## BaCu4As2 (space group Cmmm)
r2SCAN results
C_abs/V of a small sphere in water (400–700 nm): 16 μm²/μm³
C_abs/V of a small sphere in water (700–1350 nm): 13 μm²/μm³

## Ca3RhN3 (space group Cmcm)
r2SCAN results
elastic stiffness constant C44: 52.4 GPa
elastic stiffness constant C55: 43.4 GPa
elastic stiffness constant C66: 42.0 GPa